First-principles data

binary-encounter-Bethe (BEB) theory on Hartree-Fock orbitals with an ωB97M-V threshold predicts that gaseous GaMe(NH3) (name: ammine(methyl)gallium) (remark: not checked against measurements) has an electron-impact ionization rate coefficient (Maxwellian electrons, kT = 2 eV) of 1.2e-15 m³/s, an electron-impact ionization rate coefficient (Maxwellian electrons, kT = 3 eV) of 5.4e-15 m³/s, an electron-impact ionization rate coefficient (Maxwellian electrons, kT = 5 eV) of 2.3e-14 m³/s and an electron-impact ionization rate coefficient (Maxwellian electrons, kT = 10 eV) of 8.8e-14 m³/s. HSE06 gives Ti adatom on free-standing monolayer GaS (remark: such sites, shapes and spins missed their lab check) a height of the Ti atom above the sheet's outer atomic plane (charge +1) of 1.47 Å, a Bader charge of the Ti atom (charge +1) of 1.06 e, a net spin moment (charge 0) of 0.0 μB, a distance from the Ti atom to its nearest neighbour, S (charge 0) of 2.17 Å, a Bader charge of the Ti atom (charge 0) of 1.39 e and a net spin moment (charge -1) of 1 μB.